{"compound": "SiH3F adsorbed on W(110)", "method": "detailed balance with unit sticking on r2SCAN+rVV10//rev-vdW-DF2", "remark": "the same calculation in rev-vdW-DF2 missed its lab check on binding energies", "log10 of the desorption rate constant in s⁻¹ at 200 °C": -17.6, "log10 of the desorption rate constant in s⁻¹ at 300 °C": -11.6, "log10 of the desorption rate constant in s⁻¹ at 400 °C": -7.5}
{"compound": "t-phase Hf0.5Zr0.5O2 (P42/nmc) with 6.25% Sc (cation-site basis) and 1.56% compensating O vacancies (O-site basis)", "system": "coherent with the (001) plane of the polar phase at -1% biaxial strain, in its own most stable orientation, one SQS supercell (Hf15Zr15Sc2O63)", "method": "DFT (r2SCAN)", "remark": "not checked against measurements", "min(apc, bpc, cpc) [Å]": 5.000, "middle pseudocubic lattice parameter [Å]": 5.094, "pseudocubic long-axis length [Å]": 5.204}
{"compound": "Ru(0001) (clean surface)", "system": "surface Ru atom (bonded to 9 Ru, and to O of the adsorbate; level with the adsorbate-free surface's top heavy atom) beside reacted WOCl4 (split into Cl3OW (on Ru) and Cl (on Ru)), θ = 0.99 nm⁻²", "method": "r2SCAN on r2SCAN+rVV10 geometries", "remark": "other products may be lower", "ground-state Bader charge of Ru [e]": 0.15, "atoms-in-molecules (AIM) charge on Ru with the core vacancy present and its charge counted [e]": -0.15}
{"compound": "pair of neutral Sb and Pt atoms in vacuum", "system": "lowest-lying electronic state obtained", "method": "scalar-relativistic r2SCAN", "energy gap between the two lowest electronic configurations found at 0.4 Å [eV]": 0.45, "energy gap between the two lowest electronic configurations found at 0.5 Å [eV]": 0.58, "energy gap between the two lowest electronic configurations found at 0.6 Å [eV]": 0.50, "energy gap between the two lowest electronic configurations found at 1.2 Å [eV]": 0.01, "energy gap between the two lowest electronic configurations found at 1.4 Å [eV]": 0.05, "energy gap between the two lowest electronic configurations found at 1.5 Å [eV]": 0.80}